First-principles data

cubic TiMnRhPb [No. 216] was studied in HISS (remark: doubtful), where its computed min. direct gap equals 1.669 eV. Sb2Se2Te [R3m] (-3% uniaxial strain along [0001], other dimensions held) was studied in r2SCANh, where its computed min. direct gap equals 0.572 eV. orthorhombic SnClI [No. 62] was studied in GW (G0W0 from r2SCAN), where its computed min. direct gap equals 3.578 eV. Within SG4, trigonal CsAlBiH [No. 156] is found to have a computed min. direct gap of 0.608 eV.